Simulation summary

Ga1 Pt3 Si2 [P21/m, monoclinic] was studied in r2SCAN, where its N(E_F) with SOC equals 0.23 per eV per atom.
Within r2SCAN, Al2 Ir2 Mn1 Ni2 Ti1 [P-4m2, tetragonal] is found to have a N(E_F) with SOC of 0.39 per eV per atom and a cohesive energy with SOC of 5.37 eV atom⁻¹.
Ca1 Ga1 Pt1 [P63/mmc, hexagonal] was studied in r2SCAN, where its N(E_F) with SOC equals 0.59 per eV per atom.
Within r2SCAN, Mo1 Ni1 Pt6 [C2/m, monoclinic] is found to have a N(E_F) with SOC of 0.86 per eV per atom.
Within r2SCAN, Ca2 Pt7 [R-3m, rhombohedral] is found to have a N(E_F) with SOC of 0.46 per eV per atom and a cohesive energy with SOC of 5.19 eV atom⁻¹.
Within r2SCAN, Ca1 La1 Pt2 Zn2 [P-3m1, trigonal] is found to have a N(E_F) with SOC of 0.54 per eV per atom and a cohesive energy with SOC of 4.06 eV atom⁻¹.
Within r2SCAN, Y3SnS2 [Immm] is found to have a N(E_F) with SOC of 0.31 per eV per atom.
CaMgSn5 [Cmmm] was studied in r2SCAN, where its N(E_F) with SOC equals 0.45 per eV per atom.
Within r2SCAN, ScHfIr4Si2 [Amm2] is found to have a N(E_F) with SOC of 0.55 per eV per atom and a cohesive energy with SOC of 6.57 eV atom⁻¹.
Pd6InSn [P4/mmm] was studied in r2SCAN, where its N(E_F) with SOC equals 0.63 per eV per atom.
Within r2SCAN, Sb1 Sn2 Y4 [I-42d, tetragonal] is found to have a N(E_F) with SOC of 0.62 per eV per atom.
YbPtAs [P63/mmc] was studied in r2SCAN, where its N(E_F) with SOC equals 2.31 per eV per atom.
Within r2SCAN, Hf3Cu4Sn4 [I-42m] is found to have a N(E_F) with SOC of 0.04 per eV per atom.
Within r2SCAN+rVV10, Li3 Sc3 Te8 Ti1 [R-3m, rhombohedral] is found to have a N(E_F) with SOC of 0.11 per eV per atom.
Bi1 S4 Y6 [Cmcm, orthorhombic] was studied in r2SCAN, where its N(E_F) with SOC equals 0.64 per eV per atom.
Tl4SeS [C2/m] was studied in r2SCAN+rVV10, where its N(E_F) with SOC equals 0.07 per eV per atom.
Within r2SCAN, Ti5Ir6Al [Immm] is found to have a N(E_F) with SOC of 0.54 per eV per atom and a cohesive energy with SOC of 6.42 eV atom⁻¹.
Se5 Sn1 Y6 [C2/m, monoclinic] was studied in r2SCAN+rVV10, where its N(E_F) with SOC equals 0.39 per eV per atom.
Within r2SCAN, Au3 La2 Pd1 Sn4 [P-4m2, tetragonal] is found to have a N(E_F) with SOC of 0.43 per eV per atom.
Pd2 W1 [I4/mmm, tetragonal] was studied in r2SCAN, where its N(E_F) with SOC equals 0.71 per eV per atom.
Within r2SCAN, Ir1 Sb2 Zr6 [P-62m, hexagonal] is found to have a N(E_F) with SOC of 0.62 per eV per atom.
Within r2SCAN, K1 Tl1 [P63/mmc, hexagonal] is found to have a N(E_F) with SOC of 0.07 per eV per atom.
Hf2RhGe2 [C2/m] was studied in r2SCAN, where its N(E_F) with SOC equals 0.36 per eV per atom.
Au2 Mn1 Pt1 [P4/mmm, tetragonal] was studied in r2SCAN, where its N(E_F) with SOC equals 0.20 per eV per atom.